Compound & System & Theory & Bader charge of the S atom (in the second atomic layer (a threefold site)) [e] & q$_{Bader}$(S), fourth atomic layer [e] & S Bader charge, sixth atomic layer [e] \\
\hline
(2×2) reconstruction of clean GaAs(111)A & neutral S atom on As's site, lateral cell area of 1.66 nm² & r²SCAN+rVV10 & -0.90 & -0.95 & -0.96 \\